Hf2TiN (P63/mmc) by r2SCAN+rVV10 => calculated energy gap 0.00 eV
Au-Ga compound Au8Ga (I4/mmm), (301) facet, slab: large by r2SCAN => COOH adsorption energy (r2SCAN) -0.54 eV, HCOO adsorption energy (r2SCAN) -1.08 eV, r²SCAN relative adsorption energy ΔΔE_ads(COOH − HCOO) 0.533 eV
Er-Al compound Er2Al (Pnma) by r2SCAN => G 35 GPa, Young's modulus E 88 GPa
K2MnF6 (Fm-3m) by r2SCAN+U => bulk elastic modulus 24 GPa
strontium mercury selenide (Sr2HgSe3) (Cc) by r2SCAN+rVV10 => G 20 GPa, Young's modulus E 51 GPa
Be8Sn7GeAs12P4 (P1), (1-10) surface by r2SCAN (remark: may be polar) => surface energy 0.93 J/m^2
lanthanum dititanate (P21), Na interstitial (Na(i)) by r2SCAN, against HSE06's band edges => E_C − E_D 0.40 eV, depth of the deepest CTL from the closest band edge 0.40 eV
copper tantalum niobium selenide (Cu6TaNbSe8) (F-43m) by r2SCAN => ε_elec from r2SCAN 6.75
SrCd3O4 (Cmmm) by r2SCAN+rVV10 => theoretical density 7.36 g/cc, energy above the lowest-energy combination of other phases 21 meV per atom, E_coh per atom 3.87 eV per atom
actinium telluride (Ac5Te7) (C2/m), (101) facet by r2SCAN+rVV10 => WF 3.77 eV
Ga4SnSb2Te (I-4) by HSE06 => calculated smallest direct gap 0.69 eV, calculated band gap including spin-orbit coupling 0.46 eV
strontium zinc vanadium oxide (Sr3ZnV12O32) (Cm) by HSE06 => calculated energy gap 2.42 eV
FeRh5Al4 (P4/mmm) by r2SCAN => theoretical density 8.51 g/cc, energy above the lowest-energy combination of other phases 10 meV per atom, E_coh per atom 5.61 eV per atom, density of states at the Fermi energy 0.27 per eV per atom
Hf3Se (Cmcm), (112) surface by r2SCAN+rVV10 => WF 3.83 eV
Mg-Pd-Bi compound Mg2Pd5Bi (Pbam) by RPBE => RPBE-calculated hydrogen adsorption energy ΔE_H* -0.62 eV
NaSn2S3 (Immm) by RPBE (remark: on (110)) => double-layer capacitance (RPBE) 9.4 μF/cm², PZC (RPBE) -0.69 V